1. gaseous MoCp(CO)2, name: dicarbonyl(cyclopentadienyl)molybdenum: ωB97M-V//ωB97X-D3(BJ) (remark: a ground state's spin is unsure; spin-contaminated) change in the cation's energy on relaxing from the neutral's geometry -0.29 eV
2. reaction Ir(MeCp)* + O* → Ir(cyclo[C(CH2)CHCHCHCH])* + OH* on Ir(211): RPBE//rev-vdW-DF2 activation barrier from the separately adsorbed reactants 1.15 eV
3. HfO2 (P42/nmc), In on Hf's site: r2SCAN with HSE06 band edges (remark: the host's gap may be too narrow; the carriers probably lie mostly on the host's atoms; this method missed its lab check) transition level above valence band (-1/-3) 5.30 eV, transition level below conduction band (-1/-3) 1.06 eV
4. reaction Mo(CH3C(CH2)(CH3)N)((CH3)3CN)(N(CH3)2)2* → Mo((CH3)3CN)(N(CH3)2)2* + CH3C(CH2)(CH3)N* on Mo(111): rev-vdW-DF2 (remark: this method puts whole depositions too far uphill) reaction energy (each species adsorbed separately) -1.62 eV
5. amorphous In-Ga-Zn oxide (In:Ga:Zn = 5:1:3), O vacancy (charge +1; the missing O was bonded to 3 In and 1 Zn; nearest metals Zn at 1.8 Å, In at 2.2 Å, In at 2.3 Å, In at 2.5 Å and In at 3.6 Å): DFT-r2SCAN (remark: not checked against measurements; a learned potential made the glass; it may ionize in a larger cell; this form is never the stable one in HSE06) standard deviation of the whole ESR pattern from In, Ga and H hyperfine splittings 63.4 mT, standard deviation of the whole ESR pattern from In, Ga and H hyperfine splittings (without the nucleus that adds most) 23.5 mT, participation ratio of the spin (as a share of a cell of about 170 atoms) 0.081
6. the asymmetric 27.8° grain boundary (2 -8 7)/(-10 4 1) (Σ13) in L12 Al3Li: PBEsol + Landauer transport (remark: the same calculation in r2SCAN missed its lab check on pure metals' clean boundaries) specific resistance 0.691 fΩ m², mean electron reflection probability 39.5 %, Landauer conductance per area 0.5720 ×10¹⁵ S/m²
7. neutral Be atom interacting with a neutral Cs atom in vacuum, lowest-lying state found, measured from the free-atom dissociation limit: scalar-relativistic CCSD(T) (remark: not checked against measurements) interaction energy (2.6 Å apart) 0.840 eV, interaction energy (2.8 Å apart) 0.548 eV, interaction energy (3 Å apart) 0.340 eV, interaction energy (3.25 Å apart) 0.105 eV
8. short-circuited SrRuO3/BaTiO3/SrRuO3 (001) capacitor with a tetragonal P4mm film and SrO-terminated electrodes, monodomain ferroelectric of 25 cation planes with TiO2 terminations, cubic-perovskite-type SrRuO3 epitaxially strained to it, atomically sharp interfaces: r2SCAN+rVV10 (remark: this method missed its lab check; a band edge is near the Fermi level in r2SCAN+rVV10, so carriers may spill into the film; includes any change in the interface's bonding) change in the electron barrier on polarization switching (pointing away from the electrode minus toward it) 0.91 eV, change in the electron barrier on polarization switching (pointing away from the electrode minus toward it, scaled to a thick film) 1.21 eV, effective screening length 0.155 Å